First-principles data

Calculations on monoclinic Sr3Au4Zn7 (space group C2/m) with r²SCAN yield an interband ε2 (0.5 eV) of 97, an interband ε2 (0.75 eV) of 54, an interband ε2 (1 eV) of 45, an interband ε2 (1.25 eV) of 34, an interband ε2 (1.5 eV) of 26 and an interband ε2 (2 eV) of 14.
With r²SCAN, we obtain for orthorhombic Cu5Al3 (space group Cmmm) an interband ε2 (0.5 eV) of 56, an interband ε2 (0.75 eV) of 27, an interband ε2 (1 eV) of 8.0, an interband ε2 (1.25 eV) of 4.2, an interband ε2 (1.5 eV) of 6.0 and an interband ε2 (2 eV) of 25.
With r²SCAN, we obtain for tetragonal Y4RuPd3 (space group P4/mmm) an interband ε2 (0.5 eV) of 43, an interband ε2 (0.75 eV) of 34, an interband ε2 (1 eV) of 32, an interband ε2 (1.25 eV) of 27, an interband ε2 (1.5 eV) of 17 and an interband ε2 (2 eV) of 11.
Calculations on orthorhombic Ti4CuGa (space group Cmmm) with r²SCAN yield an interband ε2 (3 eV) of 13 and an interband ε2 (5 eV) of 7.2.
With r²SCAN, we obtain for monoclinic MgGaSn4 (space group P21/c) an interband ε2 (0.5 eV) of 212, an interband ε2 (0.75 eV) of 120, an interband ε2 (1 eV) of 86, an interband ε2 (1.25 eV) of 61, an interband ε2 (1.5 eV) of 47 and an interband ε2 (2 eV) of 26.
With r²SCAN, we obtain for monoclinic YPt2B2 (space group C2/c) an interband ε2 (0.5 eV) of 45, an interband ε2 (0.75 eV) of 33, an interband ε2 (1 eV) of 25, an interband ε2 (1.25 eV) of 27, an interband ε2 (1.5 eV) of 18 and an interband ε2 (2 eV) of 15.
With r²SCAN, we obtain for Heusler PrAg2In an interband ε2 (3 eV) of 13 and an interband ε2 (5 eV) of 7.4.
With r²SCAN, we obtain for tetragonal SrPdIn2Si (space group I4mm) an interband ε2 (0.5 eV) of 19, an interband ε2 (0.75 eV) of 10, an interband ε2 (1 eV) of 8.0, an interband ε2 (1.25 eV) of 11, an interband ε2 (1.5 eV) of 16 and an interband ε2 (2 eV) of 26.
With r²SCAN, we obtain for Ru2MnAl (space group P4/mmm) an interband ε2 (0.5 eV) of 53, an interband ε2 (0.75 eV) of 42, an interband ε2 (1 eV) of 31, an interband ε2 (1.25 eV) of 32, an interband ε2 (1.5 eV) of 30 and an interband ε2 (2 eV) of 19.
Calculations on Sc3SbTe2 (space group Immm) with r²SCAN+rVV10 yield an interband ε2 (3 eV) of 9.0 and an interband ε2 (5 eV) of 7.5.
With r²SCAN, we obtain for cubic NdPd3S4 (space group Pm-3n) an interband ε2 (0.5 eV) of 23, an interband ε2 (0.75 eV) of 7.0, an interband ε2 (1 eV) of 2.7, an interband ε2 (1.25 eV) of 5.6, an interband ε2 (1.5 eV) of 6.3 and an interband ε2 (2 eV) of 15.
Calculations on orthorhombic RhAuSn4 (space group Pbam) with r²SCAN yield an interband ε2 (0.5 eV) of 68, an interband ε2 (0.75 eV) of 58, an interband ε2 (1 eV) of 53, an interband ε2 (1.25 eV) of 44, an interband ε2 (1.5 eV) of 37 and an interband ε2 (2 eV) of 30.
With r²SCAN, we obtain for tetragonal SrAu6Ge4 (space group I-42m) an interband ε2 (3 eV) of 11 and an interband ε2 (5 eV) of 4.6.
Calculations on orthorhombic SrLaRh2Al4 (space group Amm2) with r²SCAN yield an interband ε2 (0.5 eV) of 86, an interband ε2 (0.75 eV) of 45, an interband ε2 (1 eV) of 32, an interband ε2 (1.25 eV) of 23, an interband ε2 (1.5 eV) of 17 and an interband ε2 (2 eV) of 11.
With r²SCAN+rVV10, we obtain for orthorhombic BaPdBi2 (space group Cmmm) an interband ε2 (0.5 eV) of 32, an interband ε2 (0.75 eV) of 35, an interband ε2 (1 eV) of 42, an interband ε2 (1.25 eV) of 25, an interband ε2 (1.5 eV) of 18 and an interband ε2 (2 eV) of 15.
With r²SCAN, we obtain for tetragonal FeCo2Pt (space group I4/mmm) an interband ε2 (3 eV) of 15 and an interband ε2 (5 eV) of 6.0.
Calculations on rhombohedral YHfPd2 (space group R-3m) with r²SCAN yield an interband ε2 (0.5 eV) of 62, an interband ε2 (0.75 eV) of 47, an interband ε2 (1 eV) of 25, an interband ε2 (1.25 eV) of 20, an interband ε2 (1.5 eV) of 20 and an interband ε2 (2 eV) of 12.
Calculations on tetragonal Mn2FeAl (space group P4mm) with r²SCAN yield an interband ε2 (0.5 eV) of 64, an interband ε2 (0.75 eV) of 43, an interband ε2 (1 eV) of 37, an interband ε2 (1.25 eV) of 30, an interband ε2 (1.5 eV) of 24 and an interband ε2 (2 eV) of 21.
Calculations on tetragonal Ti5MnGa2 (space group I4/mmm) with r²SCAN yield an interband ε2 (0.5 eV) of 40, an interband ε2 (0.75 eV) of 43, an interband ε2 (1 eV) of 36, an interband ε2 (1.25 eV) of 32, an interband ε2 (1.5 eV) of 30 and an interband ε2 (2 eV) of 22.
With r²SCAN+rVV10, we obtain for monoclinic PmTbIn2Te4 (space group P2/m) an interband ε2 (3 eV) of 19 and an interband ε2 (5 eV) of 11.
With r²SCAN, we obtain for orthorhombic Mo3Rh5 (space group Cmmm) an interband ε2 (3 eV) of 28 and an interband ε2 (5 eV) of 8.1.
Calculations on hexagonal SrRh6As4 (space group P-6m2) with r²SCAN yield an interband ε2 (3 eV) of 14 and an interband ε2 (5 eV) of 7.6.
With r²SCAN, we obtain for Ba2MgIr4Si4 (space group Cmcm) an interband ε2 (3 eV) of 9.7 and an interband ε2 (5 eV) of 7.4.
Calculations on Ga3Al2 (space group P-1) with r²SCAN yield an interband ε2 (3 eV) of 5.1 and an interband ε2 (5 eV) of 0.99.